DFT results

| Crystal | Space group | System | Functional | Surface energy γ [J/m2] |
|---|---|---|---|---|
| Cd2AsCl(11-20) surface | P3m1 | 6.6 Å thick layer | DFT-PBEsol | 0.2 |